First-principles data

ωB97X-D3(BJ) predicts that the gas-phase oxidative addition Ir(C2H4)Cp + NH3 → IrH(C2H4)(NH2)Cp has a Hirshfeld partial charge on Ir in the reaction product of 0.21 e.
transition-state theory on r²SCAN+rVV10 predicts that bis(ethylcyclopentadienyl)ruthenium adsorbed on a full inhibitor layer of acetylacetone (enol) (bound by Hacac → C5H7O2* + ½ H2; 3.4 per nm²) on bare TiN(100) (1.78 nm² cell, gas at 10 Pa) (remark: not checked against measurements; its electronic state is in doubt; with estimated vibrations) has a common logarithm of the fraction of sites occupied by the intact molecule at equilibrium at 250 °C, disregarding reactions of -9.3.
r²SCAN-D4/SMD//B3LYP-D4 gives the aqueous oxidation of the Si-H bond of Si(OSiH3)3-H (a cluster model of silicon's native oxide) by ClO⁻ (3 further explicit waters, etchant at 1 mol/L, multistep oxidation) (remark: this method missed its lab check) an activation free energy at 25 °C (largest rise from the reactants or any earlier minimum) of 40.2 kJ mol⁻¹ and a log₁₀(k_TST/s⁻¹) per bond (25 °C, [etchant] = 1 M) of 5.7.
harmonic transition-state theory on optB88-vdW//rev-vdW-DF2 predicts that *RuCl₂(CO)₃ + *Zn → *RuCl(CO)₃ + *ZnCl on Ru(0001) (remark: the same calculation in rev-vdW-DF2 missed its lab check on barriers; only an estimate, as no saddle converged) has a base-10 logarithm of the per-site forward rate constant in s⁻¹ at 200 °C and unit coverages of 8.3, a base-10 logarithm of the per-site forward rate constant in s⁻¹ at 300 °C and unit coverages of 9.0, a base-10 logarithm of the per-site forward rate constant in s⁻¹ at 400 °C and unit coverages of 9.6 and a lg(k_rev/s⁻¹) at 300 °C, site-normalised, unit coverages of 7.4.